## aqueous-phase ligand exchange [Pt(C2O4)(H2O)2] + C2O4²⁻ → [Pt(C2O4)2]²⁻ + 2 H2O, ligand, in any protonation state: oxalate
r2SCAN-D4/SMD//B3LYP-D4 with no outer waters results
remark: the same calculation in ωB97M-V/SMD missed its lab check; the method's mean absolute error on like measurements is 10.1 log units
common logarithm of the equilibrium binding constant at 25 °C: 20.0

## protonolysis reaction Ta(NH2)3F2(g) + NH3(g) → Ta(NH2)4F(g) + HF(g)
CCSD(T)//ωB97X-D3(BJ) results
remark: the same calculation in ωB97M-V missed its lab check on transition metals' reaction enthalpies
ΔH_r(T = 298 K): 102.7 kJ mol⁻¹

## the reaction Ru(dmpd)2* + O* → Ru(CH3C(CH)CHC(CH2)CH3)(dmpd)* + OH* on Ru(0001) precovered with 5.0 O per nm², 1.59 nm² cell, dmpd: 2,4-dimethylpentadienyl
harmonic transition-state theory on r2SCAN+rVV10//rev-vdW-DF2 results
remark: the same calculation in rev-vdW-DF2 missed its lab check on clean surfaces' barriers; may be too fast, as any rise to the separated fragments isn't counted
log10 of the forward rate coefficient in s⁻¹ per surface site at 200 °C, for unit coverages of the reactants: 0.9
log10 of the forward rate coefficient in s⁻¹ per surface site at 300 °C, for unit coverages of the reactants: 3.0
log10 of the forward rate coefficient in s⁻¹ per surface site at 400 °C, for unit coverages of the reactants: 4.5

## rutile GeO2 in P42/mnm, Ga_Ge-Si_Ge associate, in its lowest form at each charge
HSE06 results
remark: not checked against measurements
hydrostatic strain-induced shift in formation energy for charge state q = -1 at ΔV/V = -1.5%, with E_F at the valence band maximum: -38 meV
hydrostatic strain-induced shift in formation energy for charge state q = -1 at ΔV/V = +1.5%, with E_F at the valence band maximum: 34 meV
strain-induced shift in formation energy under -2% in-plane biaxial strain on (001), q = -1, E_F = E_VBM: -45 meV
strain-induced shift in formation energy under +2% in-plane biaxial strain on (001), q = -1, E_F = E_VBM: 36 meV
ΔE^f (q = -1, E_F = E_v, σ ∥ [100], ε = -1%): 1 meV
ΔE^f (q = -1, E_F = E_v, σ ∥ [100], ε = +1%): 12 meV

## excess V atom in non-crystalline Si3N4, charge +3, mean over cells' lowest sites
r2SCAN results
remark: this method missed its lab check; a learned potential made the glass; the guest binds to a flaw of the glass in some cells
nearest-neighbor distance of V: 1.91 Å

## Si dangling bond (backed by three O) with added H near the interface of SiO2 on Si0.5Ge0.5(001) strained to Si, 3.2 Å into the amorphous SiO2 from interface 2
r2SCAN results
remark: one site in one model; a lower structure may be missing; the same calculation in HSE06 missed its lab check
energy required to remove the H atom to a free neutral atom at fixed defect charge 0: 4.21 eV
binding energy relative to an isolated H atom (positive if bound) with the Fermi level at the valence band maximum of Si0.5Ge0.5: 4.21 eV
hydrogen binding energy referenced to the isolated atom (Fermi energy at the center of the Si0.5Ge0.5 bandgap, positive if favorable): 4.21 eV
binding energy with respect to free atomic hydrogen for a Fermi level at the Si0.5Ge0.5 conduction-band edge (positive means favourable): 4.21 eV

## H-elimination step cyclo[CCHCHCHCH]* → cyclo[CCCHCHCH]* + H* on a Ti5Si3(0001) slab with Si/Ti termination
rev-vdW-DF2 results
remark: this method missed its lab check; the program warned about an electronic state
E_a from the adsorbed reactant: 0.30 eV

## Al(CH3)2ClI* dissociating to Al(CH3)2Cl* + I* on Al/Cu-terminated θ-CuAl2(101)
harmonic transition-state theory on optB88-vdW//rev-vdW-DF2 results
remark: the same calculation in rev-vdW-DF2 missed its lab check on barriers
log10(k_f/s⁻¹) at 200 °C: 9.9
log10(k_f/s⁻¹) at 300 °C: 10.4
log10(k_f/s⁻¹) at 400 °C: 10.8
log10 of the reverse rate coefficient in s⁻¹ per surface site at 300 °C, for unit coverages of the reacting species: 6.2